DFT results

| crystal | space group | system | method | volume [A^3/atom] |
|---|---|---|---|---|
| In3Al2P2Sb3 | R3m, rhombohedral | +3% isotropic strain within the (0001) plane | PBEsol0 | 29.3 |